| compound | space group | method | remark | mean distance from the P site to its 3 nearest neighbours [Å] |
|---|---|---|---|---|
| RbNa2Au3BiP | R3m | HSE06 | doubtful: two programs disagree under PBEsol | 2.397 |
| KCsPH5 | No. 8 | HSE06 | - | 1.438 |